Simulation summary

Calculations on the N_i defect in monoclinic HfO2 (charge 0, spin 1/2, about C1 symmetry, nucleus: Hf with 7 O at 2.09 to 2.29 Å and 1 N at 2.19 Å, 2.19 Å from the atom with the most spin) with r2SCAN on HSE06 geometries (remark: the isotropic part lacks core polarization) yield an isotropic hyperfine coupling constant of ¹⁷⁷Hf of -12.1 MHz and a ¹⁷⁷Hf anisotropic hyperfine parameter b (A∥ = a + 2b) of 0.73 MHz.
With PBEsol on HSE06 geometries, we obtain for N on O's site next to a vacancy of O in HfSiO4 (space group I41/amd) (charge 0, spin 1/2, about Cs symmetry, nucleus: Hf with 1 N at 2.11 Å and 7 O at 2.12 to 2.33 Å, 3.54 Å from the atom with the most spin) (remark: this charge is never the stable one; the isotropic part lacks core polarization) an isotropic hyperfine coupling constant of ¹⁷⁷Hf of 65.9 MHz and a ¹⁷⁷Hf anisotropic hyperfine parameter b (A∥ = a + 2b) of 4.09 MHz.
With PBEsol on HSE06 geometries, we obtain for Al on Zr's site next to a vacancy of O in HfZrO4 (space group Pc) (polar orthorhombic phase, Hf and Zr in alternate (001) planes, charge +2, spin 1/2, on the O site with 2 Hf and 2 Zr at a mean 2.19 Å, about C1 symmetry, nucleus: Hf with 6 O at 2.00 to 2.21 Å, 3.26 Å from the atom with the most spin) (remark: the isotropic part lacks core polarization) an isotropic hyperfine coupling constant of ¹⁷⁷Hf of -3.41 MHz and a ¹⁷⁷Hf anisotropic hyperfine parameter b (A∥ = a + 2b) of -0.11 MHz.